ωB97M-V//r²SCAN+rVV10 predicts that the etch step *Hf + *OH + HF(g) + H2O(g) → *Hf-F + H2O(g) + H2O(g) (HF turning OH into H2O, with H2O as the proton's relay) on hydroxylated m-HfO2(001) [7.6 bridging OH nm⁻²] (1.06 nm² cell) (remark: not checked against measurements; a better way to the gas may need less) has an energy to desorb both gaseous products of 1.89 eV.